Compound, Symmetry, System, Theory, Remark, Harmonic average of the effective mass of holes over crystal directions [m_e]
BaZrS₃, P6₃/mmc, on the lattice of BaZrSe3, DFT-PBE, -, 0.904
CdZn4S5, P3m1, -, mBJ, -, 0.884
GaTaC₂, P6₃mc, -, r2SCAN+rVV10, -, 0.687
Mg5Zn2S7, Immm, -, DFT-PBEsol, doubtful, 0.598